{"formula": "SrPbO2", "sg": "Pmc21", "xc": "LDA", "remark": "doubtful: it includes the strain energy of another functional's geometry", "energy of mixing from PbO and SrO in the Pbcm structure [meV/atom]": 10.75}